formula, symmetry, case, functional, remark, result
IGZO, P2/m, "nearest-neighbor Li_Zn–N_O pair, ordered cation arrangement, most stable geometry at each charge q", DD-r2SCAN, the supercell may bias an open shell's anisotropy; not checked against measurements, "slope of the formation energy with tensile biaxial strain in the (001) plane (charge -1, Fermi level at the valence band top) -54 meV/%; slope of the formation energy with tensile strain under uniaxial stress along [100] (charge -1, Fermi level at the valence band top) -6 meV/%"
ferroelectric orthorhombic hafnium oxide, -, "nearest-neighbor Al_Hf–N_O pair, most stable geometry for each charge state", r2SCAN meta-GGA, the supercell may bias an open shell's anisotropy; not checked against measurements, "slope of the formation energy with tensile biaxial strain in the (001) plane (charge +3, Fermi level at the valence band top) -72 meV/%; slope of the formation energy with tensile strain under uniaxial stress along [100] (charge +3, Fermi level at the valence band top) -59 meV/%"
α-alumina, -, "point defect Mg_Al, most stable geometry for each charge state", HSE06 hybrid DFT, the supercell may bias an open shell's anisotropy; not checked against measurements, "slope of the formation energy with tensile biaxial strain in the (001) plane (charge +1, Fermi level at the valence band top) -114 meV/%; slope of the formation energy with tensile strain under uniaxial stress along [100] (charge +1, Fermi level at the valence band top, minimum over orientations) -50 meV/%; slope of the formation energy with tensile strain under uniaxial stress along [100] (charge +1, Fermi level at the valence band top, maximum over orientations) -21 meV/%"
monoclinic zirconia, -, "nearest-neighbor N_O–V_O pair, most stable geometry for each charge state", HSE06 hybrid DFT, the supercell may bias an open shell's anisotropy; not checked against measurements, slope of the formation energy with tensile biaxial strain in the (001) plane (charge 0) -1 meV/%; slope of the formation energy with tensile strain under uniaxial stress along [100] (charge 0) -8 meV/%
alpha-quartz silica, -, "point defect Ir_i, most stable geometry for each charge state", HSE06 hybrid DFT, the supercell may bias an open shell's anisotropy; not checked against measurements, "slope of the formation energy with tensile biaxial strain in the (001) plane (charge +2, Fermi level at the valence band top) -50 meV/%; slope of the formation energy with tensile strain under uniaxial stress along [100] (charge +2, Fermi level at the valence band top, minimum over orientations) -53 meV/%; slope of the formation energy with tensile strain under uniaxial stress along [100] (charge +2, Fermi level at the valence band top, maximum over orientations) -9 meV/%"